Simulation summary

At the HISS level, In2Al2As3Sb [R3m] shows a calculated band gap of 0.67 eV.
At the PBEsol level, Br2ILi [No. 12] shows a volume of 30.3 Å³/atom.
At the r2SCAN level, InNZr2 MAX phase (+2% biaxial strain in the (11-20) plane) shows a volume of 18.0 Å³/atom.
According to HSE12, Co4Ge4NbTa3 [No. 215] (+1% uniaxial strain along [110], other dimensions held) has a calculated band gap of 1.92 eV.